crystal  case  method  remark  result
gaseous ZrCpCl  name: chloro(cyclopentadienyl)zirconium  ωB97M-V//ωB97X-D3(BJ)  a ground state's spin is unsure  Zr 4d weight in the excess-electron MO of the relaxed anion 85 %; C 2p weight in the excess-electron MO of the relaxed anion 13 %; r.m.s. radius of the attached electron's orbital in the geometry-optimised anion 1.7 Å
AlN(10-10) with full NH2 coverage of the surface Al sites and full H coverage of the surface N sites (one per site)  reaction N-H* + N-AlMe(OiPr)* → (N)2Al(OiPr)* + CH4 (later ligand exchange; following N-H* + AlMe2(OiPr) → N-AlMe(OiPr)* + CH4; the grafted Al is bonded to one N and one NH2 of the surface), surface cell area 0.93 nm²  RPBE//r²SCAN+rVV10  not checked against measurements; may be largely strain  reaction energy ΔE_r to the isolated products -0.18 eV; reaction energy to the adsorbed products, before desorption -0.07 eV; desorption energy E_des (gaseous product) -0.11 eV
polar orthorhombic (Pca21) HfO2 with Gd on 6.25% of the cation sites, Ce on 3.12% of the cation sites and compensating vacancies on 1.56% of the O sites  stress-free, one quasi-random Hf29Gd2CeO63 cell, uniform polarization reversal with oxygen crossing the cation planes, through Pbcm  HSE06 on r²SCAN+rVV10 geometries  4f levels left out  theoretical band gap (at the transition state) 3.4 eV
the aqueous cleavage of the B-O bond of B(OH)2-OPO(OH)2 (a cluster model of borophosphosilicate glass) by HF with H3O⁺  3 further explicit waters, etchant at 1 mol/L, its parts already together, associative path  ωB97M-V/SMD//B3LYP-D4  this method missed its lab check  reactant-complex free energy at 25 °C, referenced to the free reactants 2.4 kJ/mol; ΔG_TS1 relative to the sum of the isolated reactants (B–F bond making, T = 25 °C) 31.6 kJ/mol; relative Gibbs energy of the intermediate adduct (25 °C, separated reactants taken as zero) -11.3 kJ/mol; G(TS2) − G(separated reactants) for the B–O bond-breaking step at 25 °C 6.6 kJ/mol; ΔG of the product complex vs. separated reactants (25 °C) -12.2 kJ/mol